Simulation summary

crystal & method & E$_{rel}$ (start = 0) [eV] \\
\hline
Si: silicon with 2 O and 2 P added, and 2 Si removed, in charge state +1, structure f0fec3 & PBEsol & 0.99 \\